First-principles data

orthorhombic SnGe4 [Imma, #74], -1.2% (100) biaxial strain by HSE06 -> strain energy Es 3.371 meV atom⁻¹, ⟨σ∥⟩ (tension positive) -1.824 GPa